First-principles data

formula  symmetry  theory  mass per unit volume [g/cm^3]  average nearest-neighbor distance [Å]  unit-cell parameter a [Å]  unit cell dimension c [Å]  avg. NN distance at the Sn site (4 neighbors) [Å]
trigonal WSn4C5  P3m1  DFT (r2SCAN)  7.737  2.129  3.494  14.59  2.172